Calculated properties

At the HSE06 level, a Lu substitutional on Y (site 2 of 2) in Y3GeTe2 [C2/m, No. 12] (1 of 18 replaced) (remark: doubtful: it includes the strain energy of another functional's geometry) shows a substitution energy of 0.39 eV.